We ran PBEsol on HSE06 geometries on the N_O-In_Hf complex in m-hafnium(IV) oxide (charge +1, spin 1/2, on the O site with 3 Hf at a mean 2.08 Å, about C1 symmetry, nucleus: Hf with 7 O at 2.05 to 2.27 Å, 3.08 Å from the atom with the most spin) (remark: the isotropic part lacks core polarization) and found that its isotropic component of the ¹⁷⁷Hf hyperfine tensor is 19.1 MHz and its ¹⁷⁷Hf anisotropic hyperfine parameter b (A∥ = a + 2b) is 1.84 MHz.